Computed values

Task: estimate the r²SCAN result for Ac2O2(O2) (C2/m).
Answer: mean electron mass 0.82 electron masses

Task: estimate the r²SCAN+rVV10 result for the gadolinium osmium bromide Gd4OsBr4 (C2/c).
Answer: mean electron mass 2.00 electron masses

Task: estimate the r²SCAN+U result for the nickel platinum fluoride NiPt2F8 (C2/m).
Answer: mean electron mass 1.90 electron masses

Task: estimate the r²SCAN+rVV10 result for Au2InSbSe4 (P1).
Answer: mean electron mass 0.42 electron masses

Q: What does r²SCAN give for the rubidium hafnium fluoride Rb2HfF6 (P4_2/mnm)?
A: The mean electron mass is 0.61 electron masses.

Task: estimate the r²SCAN result for BaB2S4 (Cccm).
Answer: mean electron mass 0.65 electron masses

Q: What does r²SCAN+rVV10 give for C4H18N2O9P2Zn (P-1)?
A: The mean electron mass is 1.00 electron masses.

Task: estimate the r²SCAN+rVV10 result for Rb3PrTb2Te6 (C2/m).
Answer: mean electron mass 0.49 electron masses